1. Mg6Zn2N in Fm-3m: r²SCAN+rVV10 heat of formation -0.25 eV per atom
2. Ta3RuN4 in P-3m1: PET-MAD-S 1.6 (machine-learned potential) cell volume per atom 10.5 Å³/atom
3. intermetallic Na2Rh in Fm-3m, #225, pressure: 4 GPa: HSE06 hybrid DFT (remark: doubtful: a missing or small moment may come from starting with too little spin, or none) electronic density of states near the Fermi level (within about 0.2 eV) 0.304 states/eV per atom, largest on-site spin moment 0.002 μB
4. NaMoTl2F6 (sodium molybdenum thallium fluoride) in Fm-3m, #225, +2% biaxial strain in (111), no Poisson relaxation: evGW@r²SCAN theoretical band gap 4.47 eV